Computed values

Crystal & Space group & Functional & Lowest optical phonon at the zone centre (negative if imaginary) [cm⁻¹] \\
\hline
CuAlSTe & I2$_1$2$_1$2$_1$, no. 24 & PET-MAD-S 1.6 (machine-learned potential) & 54.58 \\